| Formula | Space group | System | experiment | Theory | CBM depth below vacuum [eV] |
|---|---|---|---|---|---|
| tetragonal WO3 | P4/ncc | (100) surface, 13.1 Å film | WO3 (P21/c): electron affinity 6.4 eV | r²SCAN | 7.55 |